Computed values

| Formula | Space group | System | Method | Remark | Result |
|---|---|---|---|---|---|
| TiSi | No. 62 | (201) facet, outer planes as cut: TiSi/Ti/Ti/TiSi at depths of 0.0/0.6/0.7/1.3 Å, axes: 6.5 × 3.6 × 5.0 Å | optB88-vdW//rev-vdW-DF2 | not checked against measurements | surface energy (at mid-range chemical potentials) 2.82 J/m2 |
| amorphous WO3 with 4.1 × 10¹⁴ OH/cm² (model of W native oxide) | - | reaction O-H* + HfCp2Me2 → O-Hf(C5H5)2Me* + CH4 (HfCp2Me2 = bis(cyclopentadienyl)dimethylhafnium), 1.46 nm² supercell | r²SCAN+rVV10 | one patch of a glass that a learned potential made | Bader charge of the reacting O atom at the transition state -1.07 e; Bader charge of the reacting H atom at the transition state 0.55 e; Bader charge of the reacting Hf atom at the transition state 2.17 e; Bader charge of the reacting C atom at the transition state -0.53 e |
| pre-reaction complex of the gas-phase oxidative addition W(CO)5 + N2H4 → W(NH2)2(CO)5 | - | singlet spin state | PBE0-D3(BJ)//ωB97X-D3(BJ) | not checked against measurements | enthalpy at 298 K relative to the separated reactants -143.1 kJ/mol |
| amorphous oxide of In and Ga in the atomic ratio 2:1 | - | In atom (bonded to 6 O; 2.71 Å from the defect) at interstitial H (charge -1; as a hydroxyl; nearest metals Ga at 2.4 Å, In at 2.7 Å, In at 2.8 Å, In at 2.8 Å and In at 3.2 Å) | LAK on r²SCAN geometries | such values missed their lab check, which had only other elements; a learned potential made the glass; it may ionize in a larger cell; metals trap two of the electrons, and in HSE06 such forms are almost never as stable as charge +1 | quadrupole coupling C_Q of ¹¹⁵In 197 MHz |
| amorphous In-Zn oxide (In:Zn = 2:1) | - | O atom (bonded to 1 In and 2 Zn at 1.88 to 2.07 Å), defect-free, quenched sample 2 | r²SCAN with semicore states | such values missed their lab check; a learned potential made the glass; the sign means little, as η is near 1 | quadrupole coupling C_Q of ¹⁷O 2.39 MHz |
| H adsorbed on free-standing monolayer 1T-HfSe2 | - | - | r²SCAN+rVV10+SOC | depends on the cell's size; the same atoms are lower as another defect; one charge is never the lowest in HSE06 (negative U); such values missed their lab check | transition level above valence band (0/-1) 0.68 eV; transition level below conduction band (0/-1) 0.10 eV; transition level relative to the vacuum level (0/-1) -5.04 eV |
| gas-phase reaction e + BH2(NH2) → BH(NH2) + H⁺ + 2e | - | - | ωB97M-V//ωB97X-D3(BJ) | not checked against measurements | thermochemical threshold energy at 0 K 18.01 eV |
| amorphous InGaZnO_x (In/Ga/Zn molar ratio 1/1/4) | - | O atom (bonded to 1 Ga and 2 Zn; 2.79 Å from the defect) at an O vacancy holding one H (charge -1; as H on metal; the missing O was bonded to 2 Ga and 1 Zn; nearest metals Ga at 1.8 Å, Zn at 1.9 Å, Ga at 2.7 Å, Ga at 3.1 Å and Ga at 3.4 Å) | r²SCAN | such values missed their lab check; a learned potential made the glass; it may ionize in a larger cell; metals trap two of the electrons, and in HSE06 such forms are almost never as stable as charge +1 | quadrupole coupling C_Q of ¹⁷O -3.99 MHz; field-gradient asymmetry η 0.82 |
| hydroxylated hexagonal La2O3(0001) (10.0 OH/nm²) | - | surface O atom (bonded to H and 2 La, and to Zr of the adsorbate; donating an H bond to O; 0.1 Å above the adsorbate-free surface's top heavy atom) beside the adsorbed product of the step O-H* + ZrCp(NMe2)3 → O-Zr(C5H5)(NMe2)2* + HNMe2, adsorbed at an areal density of 0.83/nm² | HSE06 ΔSCF on r²SCAN+rVV10 geometries | its lab check passed, but had no case like this; one of several forms of this termination; the surface is metastable, as it has a lower form; the product may have lower forms; a little less sure, as it converged slowly | core-level O 1s binding energy (from the vacuum level of the adsorbate-free surface, calibrated to one measured line) 534.57 eV |
| B in place of one Si atom in the top plane of the Mo/Si-terminated tetragonal MoSi2(110) surface | - | B shifts off the site during geometry optimization | RPBE on rescaled rev-vdW-DF2 geometries | the same calculation in rev-vdW-DF2 missed its lab check on pure metals | substitution energy (B taken from gaseous BH3 minus 3/2 H2, Si returned to solid Si) 0.41 eV; segregation energy (from the like site 4.5 Å deep, negative if this site is favored) -0.44 eV |
| dissociation of gaseous BrF2⁺ into BrF and F⁺ | - | - | ωB97M-V//ωB97X-D3(BJ) | not checked against measurements | dissociation energy at 0 K 8.21 eV |
| chlorine-passivated Si(100)-2×1 surface with a single Cl on every dimer atom | - | surface Si atom (bonded to Cl and 3 Si, and to N of the adsorbate; 1.8 Å below the adsorbate-free surface's top heavy atom) beside intact adsorbed BuNH2, adsorbed at an areal density of 0.85/nm² | r²SCAN on r²SCAN+rVV10 geometries | - | Bader charge of Si (ground state) 0.99 e; Bader charge of Si (with the core hole, counting its charge) -0.17 e |
| amorphous Si3N4 with 4.3 NH2 and 4.3 NH per 100 Å² of surface | - | MoO2Cl2 adsorbed on a full inhibitor layer of benzenethiol (bound by PhSH + NH2* → C6H5S* + NH3; 3.4 per nm²), 1.16 nm² supercell | rev-vdW-DF2//r²SCAN+rVV10 | not checked against measurements; one patch of a glass that a learned potential made; the slab has a lower form | molecular adsorption energy (negative if bound) -0.41 eV |
| 5-layer stack of MoS2 in AbA BcB CbC BaB AcA stacking | - | sites labeled bottom to top, uppercase for anions and lowercase for cations | r²SCAN+rVV10 | not checked against measurements | conduction band minimum relative to the vacuum above (at K) -4.551 eV; share of the conduction band minimum on layer 1 from the bottom 100 %; share of the conduction band minimum on layer 2 from the bottom 0.00 %; share of the conduction band minimum on layer 3 from the bottom 0.00 %; share of the conduction band minimum on layer 4 from the bottom 0.00 %; share of the conduction band minimum on layer 5 from the bottom 0.00 % |
| Ta2C | No. 164 | Si diffusion via vacancies, substitutional on the Ta site, paired with V_Ta | PBEsol on r²SCAN geometries | not checked against measurements | solute-vacancy binding energy (positive if they attract) 0.80 eV |
| one Ne atom on free-standing monolayer 1H-WS2 with two S vacancies, one in each face and as close as they can be | - | at the maximum of the minimum-energy path through the sheet | r²SCAN+rVV10 | bonds of the sheet break open; new bonds form within the sheet; within the noise | imaginary wavenumber along the path with the sheet held still 52 cm-1 |